ωB97M-V//r2SCAN+rVV10 gives InCl3 on β-Si3N4(0001) with surface coverages of 6.0 NH2/nm² and 6.0 NH/nm² (non-dissociative adsorption, θ = 0.67 nm⁻²) (remark: not checked against measurements; counts from the monomer, though the vapour can be largely dimers) an adsorption energy (negative if bound) of -2.01 eV. rev-vdW-DF2//r2SCAN+rVV10 predicts that HCOOH adsorbed on hydroxylated bixbyite Y2O3(111), with 3.1 bridging OH per nm² (coverage 0.52 per nm², intact) (remark: not checked against measurements; at best metastable, as a reacted form is lower in r2SCAN+rVV10) has an adsorption energy (negative if bound) of -1.27 eV.